DFT results

PBEsol gives a sheet of VReS2Se2 (on the lattice of MoReS2Se2) (remark: doubtful) an ionization potential of 5.74 eV.
SCAN predicts that an isolated sheet of HO3PSn (uniaxially strained in-plane by +2.25%, normal to a shortest lattice vector) has an ionization potential of 6.44 eV.
PBEsol gives a sheet of SnBiSbTe4 (+3% uniaxial strain in its plane, at right angles to a shortest lattice vector) an ionization potential of 5.09 eV.
r2SCAN predicts that an isolated sheet of Bi2SSeTe (remark: doubtful) has an ionization potential of 6.20 eV.